1. beta-molybdenum digermanide: PBEsol lowest ω_opt(Γ) (< 0 if imaginary) 194.2 cm-1
2. thallium tin telluride (Tl₂SnTe) in I-42d, no. 122: r2SCAN lowest ω_opt(Γ) (< 0 if imaginary) 16.81 cm-1
3. tantalum tungsten boride (Ta₂WB₆) in R-3m, no. 166: HSE06 lowest ω_opt(Γ) (< 0 if imaginary) 98.66 cm-1
4. perovskite LiNiH₃: PET-OMat-S (machine-learned potential) lowest ω_opt(Γ) (< 0 if imaginary) 259.5 cm-1
5. GaS in Pnnm, -1% uniaxial strain along [100]: r2SCAN lowest ω_opt(Γ) (< 0 if imaginary) 67.55 cm-1, mean electronic dielectric constant ε_∞ 6.364, long-wavelength index of refraction (isotropic average) 2.523 [experiment: unstrained GaS (P63/mmc): refractive index 2.715 (at 633 nm); unstrained GaS (hexagonal, P63/mmc): electronic permittivity 6.7 (in the basal plane)]
6. Ga3AlPAs3 in Amm2, -0.75% biaxial strain in the (001) plane: PBEsol+D3(BJ) lowest ω_opt(Γ) (< 0 if imaginary) 53.55 cm-1
7. tantalum selenide (Ta₂Se) in P4/nmm, no. 129, -2.4% axial strain in the [110] direction: HSE06+D3(BJ) lowest ω_opt(Γ) (< 0 if imaginary) 69.50 cm-1
8. intermetallic TaNbMn in Imma, no. 74, using the TaVMn cell parameters: PBEsol lowest ω_opt(Γ) (< 0 if imaginary) 100.7 cm-1
9. Na₂SnTeO₆ in R3, no. 146, -2% axial strain in the [0001] direction: PBEsol lowest ω_opt(Γ) (< 0 if imaginary) 140.7 cm-1, mean electronic dielectric constant ε_∞ 3.386, long-wavelength index of refraction (isotropic average) 1.840, birefringence n_∥ − n_⊥ relative to the optic axis -0.229
10. Hf₃Zr₂SSe₉ in P3m1, no. 156: rVV10 lowest ω_opt(Γ) (< 0 if imaginary) 13.06 cm-1
11. cadmium zinc selenide (CdZn₂Se₃) in P3m1, no. 156: LDA lowest ω_opt(Γ) (< 0 if imaginary) 36.58 cm-1
12. In₃B₂AsSb₄ in R3m, no. 160: r2SCAN lowest ω_opt(Γ) (< 0 if imaginary) 28.09 cm-1
13. LaPd₂GeSi in I4mm, no. 107: SevenNet-l3i5 (machine-learned potential) lowest ω_opt(Γ) (< 0 if imaginary) 64.90 cm-1
14. Hg2Ge2N3As in C2: r2SCAN lowest ω_opt(Γ) (< 0 if imaginary) 36.31 cm-1
15. magnesium cadmium mercury selenide (MgCdHg₂Se₄) in I-42m, no. 121, +0.8% axial strain in the [100] direction: PBE0 lowest ω_opt(Γ) (< 0 if imaginary) 26.32 cm-1
16. scandium hafnium nitride (Sc₂HfN₃) in I4/mmm, no. 139: r2SCAN lowest ω_opt(Γ) (< 0 if imaginary) 180.3 cm-1